Simulation summary

DFT (r2SCAN) gives RuSn2 [I4/mcm] a root-mean-square displacement of ruthenium along the c axis at 298 K of 0.071 Å, an rms vibrational amplitude of ruthenium in a direction perpendicular to c at 298 K of 0.092 Å, a root-mean-square displacement of tin along the c axis at 298 K of 0.088 Å and an rms vibrational amplitude of tin in a direction perpendicular to c at 298 K of 0.075 Å.
r2SCAN+U predicts that Rb2MnO4 [Pnma] has an O a-axis RMS displacement at 298 K of 0.155 Å, a square root of the b-axis mean-square displacement of O at 298 K of 0.164 Å and a root-mean-square displacement of oxygen along the c axis at 298 K of 0.162 Å.
DFT (r2SCAN) predicts that K2GdF5 [Pnma] has a F a-axis RMS displacement at 298 K of 0.131 Å, a square root of the b-axis mean-square displacement of F at 298 K of 0.121 Å and a root-mean-square displacement of fluorine along the c axis at 298 K of 0.125 Å.
r2SCAN+rVV10 gives Cs3Sr2USe6 [C2/m] a U a-axis RMS displacement at 298 K of 0.088 Å, a square root of the b-axis mean-square displacement of U at 298 K of 0.087 Å, a root-mean-square displacement of uranium along the c axis at 298 K of 0.093 Å, a Se a-axis RMS displacement at 298 K of 0.111 Å, a square root of the b-axis mean-square displacement of Se at 298 K of 0.111 Å and a root-mean-square displacement of selenium along the c axis at 298 K of 0.111 Å.
r2SCAN+U predicts that ZnNi2IrO6 [R3] has a root-mean-square displacement of oxygen along the c axis at 298 K of 0.079 Å and an rms vibrational amplitude of oxygen in a direction perpendicular to c at 298 K of 0.073 Å.
DFT (r2SCAN) predicts that Ba7Al(BO3)6 [R-3] has a root-mean-square displacement of barium along the c axis at 298 K of 0.104 Å, an rms vibrational amplitude of barium in a direction perpendicular to c at 298 K of 0.102 Å, a root-mean-square displacement of aluminum along the c axis at 298 K of 0.077 Å, an rms vibrational amplitude of aluminum in a direction perpendicular to c at 298 K of 0.084 Å, a root-mean-square displacement of boron along the c axis at 298 K of 0.087 Å and an rms vibrational amplitude of boron in a direction perpendicular to c at 298 K of 0.092 Å.
DFT (r2SCAN) gives Tb(HCO2)3 [R3m] a root-mean-square displacement of oxygen along the c axis at 298 K of 0.096 Å and an rms vibrational amplitude of oxygen in a direction perpendicular to c at 298 K of 0.112 Å.
DFT (r2SCAN) gives TaFeGe [Pnma] a Ta a-axis RMS displacement at 298 K of 0.061 Å, a square root of the b-axis mean-square displacement of Ta at 298 K of 0.065 Å, a root-mean-square displacement of tantalum along the c axis at 298 K of 0.065 Å, a Fe a-axis RMS displacement at 298 K of 0.070 Å, a square root of the b-axis mean-square displacement of Fe at 298 K of 0.081 Å and a root-mean-square displacement of iron along the c axis at 298 K of 0.065 Å.
DFT (r2SCAN) gives PbIn2S4 [Pnma] a S a-axis RMS displacement at 298 K of 0.103 Å, a square root of the b-axis mean-square displacement of S at 298 K of 0.096 Å and a root-mean-square displacement of sulfur along the c axis at 298 K of 0.099 Å.
DFT (r2SCAN) predicts that Tb2Te4O11 [C2/c] has a Tb a-axis RMS displacement at 298 K of 0.069 Å, a square root of the b-axis mean-square displacement of Tb at 298 K of 0.076 Å, a root-mean-square displacement of terbium along the c axis at 298 K of 0.082 Å, a Te a-axis RMS displacement at 298 K of 0.081 Å, a square root of the b-axis mean-square displacement of Te at 298 K of 0.081 Å and a root-mean-square displacement of tellurium along the c axis at 298 K of 0.080 Å.
DFT (r2SCAN) predicts that α-Bi2O3 [P21/c] has a Bi a-axis RMS displacement at 298 K of 0.090 Å, a square root of the b-axis mean-square displacement of Bi at 298 K of 0.097 Å, a root-mean-square displacement of bismuth along the c axis at 298 K of 0.099 Å, an O a-axis RMS displacement at 298 K of 0.105 Å, a square root of the b-axis mean-square displacement of O at 298 K of 0.121 Å and a root-mean-square displacement of oxygen along the c axis at 298 K of 0.105 Å.
DFT (r2SCAN) predicts that CaSnRuO6 [P-31c] has a root-mean-square displacement of calcium along the c axis at 298 K of 0.083 Å, an rms vibrational amplitude of calcium in a direction perpendicular to c at 298 K of 0.093 Å, a root-mean-square displacement of tin along the c axis at 298 K of 0.097 Å, an rms vibrational amplitude of tin in a direction perpendicular to c at 298 K of 0.071 Å, a root-mean-square displacement of ruthenium along the c axis at 298 K of 0.088 Å and an rms vibrational amplitude of ruthenium in a direction perpendicular to c at 298 K of 0.067 Å.
r2SCAN+U gives Ba2MnNbO6 [I4/mmm] a root-mean-square displacement of oxygen along the c axis at 298 K of 0.087 Å and an rms vibrational amplitude of oxygen in a direction perpendicular to c at 298 K of 0.079 Å.
DFT (r2SCAN) predicts that Nd(OH)2Cl [P2_1/m] has a Nd a-axis RMS displacement at 298 K of 0.079 Å, a square root of the b-axis mean-square displacement of Nd at 298 K of 0.068 Å, a root-mean-square displacement of neodymium along the c axis at 298 K of 0.086 Å, an O a-axis RMS displacement at 298 K of 0.093 Å, a square root of the b-axis mean-square displacement of O at 298 K of 0.092 Å and a root-mean-square displacement of oxygen along the c axis at 298 K of 0.095 Å.
DFT (r2SCAN) predicts that CsAs3O8 [C2/c] has a Cs a-axis RMS displacement at 298 K of 0.150 Å, a square root of the b-axis mean-square displacement of Cs at 298 K of 0.160 Å, a root-mean-square displacement of cesium along the c axis at 298 K of 0.136 Å, an As a-axis RMS displacement at 298 K of 0.075 Å, a square root of the b-axis mean-square displacement of As at 298 K of 0.071 Å and a root-mean-square displacement of arsenic along the c axis at 298 K of 0.070 Å.
r2SCAN+rVV10 gives Hg2BeTe3 [Cmc2_1] a Hg a-axis RMS displacement at 298 K of 0.174 Å, a square root of the b-axis mean-square displacement of Hg at 298 K of 0.175 Å, a root-mean-square displacement of mercury along the c axis at 298 K of 0.173 Å, a Be a-axis RMS displacement at 298 K of 0.126 Å, a square root of the b-axis mean-square displacement of Be at 298 K of 0.123 Å and a root-mean-square displacement of beryllium along the c axis at 298 K of 0.123 Å.
DFT (r2SCAN) predicts that YbCoGe2 [Cmcm] has an Yb a-axis RMS displacement at 298 K of 0.093 Å, a square root of the b-axis mean-square displacement of Yb at 298 K of 0.092 Å, a root-mean-square displacement of ytterbium along the c axis at 298 K of 0.092 Å, a Co a-axis RMS displacement at 298 K of 0.100 Å, a square root of the b-axis mean-square displacement of Co at 298 K of 0.086 Å and a root-mean-square displacement of cobalt along the c axis at 298 K of 0.094 Å.
r2SCAN+U predicts that CaNiPd3O8 [R-3m] has a root-mean-square displacement of calcium along the c axis at 298 K of 0.091 Å, an rms vibrational amplitude of calcium in a direction perpendicular to c at 298 K of 0.099 Å, a root-mean-square displacement of nickel along the c axis at 298 K of 0.106 Å, an rms vibrational amplitude of nickel in a direction perpendicular to c at 298 K of 0.063 Å, a root-mean-square displacement of palladium along the c axis at 298 K of 0.094 Å and an rms vibrational amplitude of palladium in a direction perpendicular to c at 298 K of 0.053 Å.
DFT (r2SCAN) gives double perovskite La2MgIrO6 a La a-axis RMS displacement at 298 K of 0.074 Å, a square root of the b-axis mean-square displacement of La at 298 K of 0.077 Å, a root-mean-square displacement of lanthanum along the c axis at 298 K of 0.075 Å, a Mg a-axis RMS displacement at 298 K of 0.067 Å, a square root of the b-axis mean-square displacement of Mg at 298 K of 0.069 Å and a root-mean-square displacement of magnesium along the c axis at 298 K of 0.068 Å.
DFT (r2SCAN) gives LiPdGaF6 [P-31c] a root-mean-square displacement of lithium along the c axis at 298 K of 0.140 Å, an rms vibrational amplitude of lithium in a direction perpendicular to c at 298 K of 0.107 Å, a root-mean-square displacement of palladium along the c axis at 298 K of 0.073 Å, an rms vibrational amplitude of palladium in a direction perpendicular to c at 298 K of 0.077 Å, a root-mean-square displacement of gallium along the c axis at 298 K of 0.082 Å and an rms vibrational amplitude of gallium in a direction perpendicular to c at 298 K of 0.075 Å.
r2SCAN+rVV10 predicts that KInBr4 [Pnna] has a Br a-axis RMS displacement at 298 K of 0.194 Å, a square root of the b-axis mean-square displacement of Br at 298 K of 0.215 Å and a root-mean-square displacement of bromine along the c axis at 298 K of 0.209 Å.
DFT (r2SCAN) predicts that SrAgO2 [C2/m] has an O a-axis RMS displacement at 298 K of 0.093 Å, a square root of the b-axis mean-square displacement of O at 298 K of 0.092 Å and a root-mean-square displacement of oxygen along the c axis at 298 K of 0.110 Å.
DFT (r2SCAN) predicts that ZnGaON [Pmc2_1] has a Zn a-axis RMS displacement at 298 K of 0.073 Å, a square root of the b-axis mean-square displacement of Zn at 298 K of 0.076 Å, a root-mean-square displacement of zinc along the c axis at 298 K of 0.083 Å, a Ga a-axis RMS displacement at 298 K of 0.067 Å, a square root of the b-axis mean-square displacement of Ga at 298 K of 0.067 Å and a root-mean-square displacement of gallium along the c axis at 298 K of 0.067 Å.
DFT (r2SCAN) predicts that CaLa2S2F4 [I4/mmm] has a root-mean-square displacement of calcium along the c axis at 298 K of 0.087 Å, an rms vibrational amplitude of calcium in a direction perpendicular to c at 298 K of 0.081 Å, a root-mean-square displacement of lanthanum along the c axis at 298 K of 0.078 Å, an rms vibrational amplitude of lanthanum in a direction perpendicular to c at 298 K of 0.070 Å, a root-mean-square displacement of sulfur along the c axis at 298 K of 0.084 Å and an rms vibrational amplitude of sulfur in a direction perpendicular to c at 298 K of 0.080 Å.
r2SCAN+U predicts that NiTa2O6 [P321] has a root-mean-square displacement of nickel along the c axis at 298 K of 0.069 Å, an rms vibrational amplitude of nickel in a direction perpendicular to c at 298 K of 0.060 Å, a root-mean-square displacement of tantalum along the c axis at 298 K of 0.052 Å, an rms vibrational amplitude of tantalum in a direction perpendicular to c at 298 K of 0.055 Å, a root-mean-square displacement of oxygen along the c axis at 298 K of 0.070 Å and an rms vibrational amplitude of oxygen in a direction perpendicular to c at 298 K of 0.069 Å.
r2SCAN+U+rVV10 predicts that KMgTiCl6 [C2/c] has a Ti a-axis RMS displacement at 298 K of 0.136 Å, a square root of the b-axis mean-square displacement of Ti at 298 K of 0.124 Å, a root-mean-square displacement of titanium along the c axis at 298 K of 0.185 Å, a Cl a-axis RMS displacement at 298 K of 0.172 Å, a square root of the b-axis mean-square displacement of Cl at 298 K of 0.171 Å and a root-mean-square displacement of chlorine along the c axis at 298 K of 0.215 Å.
DFT (r2SCAN) predicts that Ba3CaPdO6 [R-3c] has a root-mean-square displacement of barium along the c axis at 298 K of 0.081 Å, an rms vibrational amplitude of barium in a direction perpendicular to c at 298 K of 0.079 Å, a root-mean-square displacement of calcium along the c axis at 298 K of 0.068 Å, an rms vibrational amplitude of calcium in a direction perpendicular to c at 298 K of 0.077 Å, a root-mean-square displacement of palladium along the c axis at 298 K of 0.057 Å and an rms vibrational amplitude of palladium in a direction perpendicular to c at 298 K of 0.061 Å.
DFT (r2SCAN) gives GeRuS [Pmn2_1] a Ge a-axis RMS displacement at 298 K of 0.069 Å, a square root of the b-axis mean-square displacement of Ge at 298 K of 0.063 Å, a root-mean-square displacement of germanium along the c axis at 298 K of 0.063 Å, a Ru a-axis RMS displacement at 298 K of 0.052 Å, a square root of the b-axis mean-square displacement of Ru at 298 K of 0.053 Å and a root-mean-square displacement of ruthenium along the c axis at 298 K of 0.052 Å.
r2SCAN+rVV10 predicts that Ba2VSe4 [P2_1/m] has a Se a-axis RMS displacement at 298 K of 0.130 Å, a square root of the b-axis mean-square displacement of Se at 298 K of 0.128 Å and a root-mean-square displacement of selenium along the c axis at 298 K of 0.119 Å.
DFT (r2SCAN) gives Ca3Al2As4 [Pnnm] a Ca a-axis RMS displacement at 298 K of 0.129 Å, a square root of the b-axis mean-square displacement of Ca at 298 K of 0.098 Å, a root-mean-square displacement of calcium along the c axis at 298 K of 0.092 Å, an Al a-axis RMS displacement at 298 K of 0.097 Å, a square root of the b-axis mean-square displacement of Al at 298 K of 0.087 Å and a root-mean-square displacement of aluminum along the c axis at 298 K of 0.090 Å.
DFT (r2SCAN) gives NiCr5S8 [P2/m] a Ni a-axis RMS displacement at 298 K of 0.100 Å, a square root of the b-axis mean-square displacement of Ni at 298 K of 0.094 Å, a root-mean-square displacement of nickel along the c axis at 298 K of 0.084 Å, a Cr a-axis RMS displacement at 298 K of 0.073 Å, a square root of the b-axis mean-square displacement of Cr at 298 K of 0.073 Å and a root-mean-square displacement of chromium along the c axis at 298 K of 0.074 Å.
DFT (r2SCAN) predicts that Na3NiH5 [Cmcm] has a Na a-axis RMS displacement at 298 K of 0.148 Å, a square root of the b-axis mean-square displacement of Na at 298 K of 0.148 Å, a root-mean-square displacement of sodium along the c axis at 298 K of 0.137 Å, a Ni a-axis RMS displacement at 298 K of 0.111 Å, a square root of the b-axis mean-square displacement of Ni at 298 K of 0.102 Å and a root-mean-square displacement of nickel along the c axis at 298 K of 0.094 Å.